Compound, Symmetry, System, Functional, Result
BaCuDyTe3(001), Cmcm, terminated by a half layer of BaCuTe over Te, r2SCAN+rVV10, change in distance of the outermost Cu atoms from the slab midplane on relaxation -0.56 Å; change in distance of the outermost Ba atoms from the slab midplane on relaxation -0.57 Å; change in distance of the outermost Te atoms from the slab midplane on relaxation 0.23 Å
AsCa2O12W2Y(001), I41/a, terminated by 2 O over Ca, r2SCAN, change in distance of the outermost O atoms from the slab midplane on relaxation -0.01 Å
Ca5MoN5(011), Pbcm, "terminated by N over CaN, Ca, Ca (out of Ca2N) and CaMo", r2SCAN, change in distance of the outermost N atoms from the slab midplane on relaxation -0.17 Å
HgS2Zn(010), Cm, terminated by HgS2Zn over HgS2Zn, r2SCAN, change in distance of the outermost Zn atoms from the slab midplane on relaxation -0.54 Å
AgGaSTe(010), Cc, terminated by Ag over Te, r2SCAN+rVV10, change in distance of the outermost Ag atoms from the slab midplane on relaxation -0.72 Å
Ba3PN, P63/mmc, "(0001) surface, ending in half a plane of N over Ba3P", r2SCAN+rVV10, change in distance of the outermost N atoms from the slab midplane on relaxation 0.01 Å
dicobalt silicide (Co2Si), Pnma, "(100) surface, terminated by Co over Co and Si", r2SCAN, change in distance of the outermost Co atoms from the slab midplane on relaxation -0.22 Å
titanium monosilicide (TiSi), Cmcm, "(111) surface, terminated by Si over Ti", r2SCAN, change in distance of the outermost Si atoms from the slab midplane on relaxation 0.11 Å
Ca2NBr, R-3m, "(10-11) surface, ending in half a plane of Br over Ca", r2SCAN, change in distance of the outermost Br atoms from the slab midplane on relaxation 0.66 Å
SrAu2Ge2, I4/mmm, "(103) surface, ending in Au over Ge", r2SCAN, change in distance of the outermost Au atoms from the slab midplane on relaxation -0.38 Å
B4LaOs4(001), P42/n, terminated by Os2B2 over La, r2SCAN, change in distance of the outermost B atoms from the slab midplane on relaxation -0.18 Å; change in distance of the outermost Os atoms from the slab midplane on relaxation -0.19 Å
Ba, Im-3m, "(100) surface, ending in Ba over Ba", r2SCAN, change in distance of the outermost Ba atoms from the slab midplane on relaxation 0.01 Å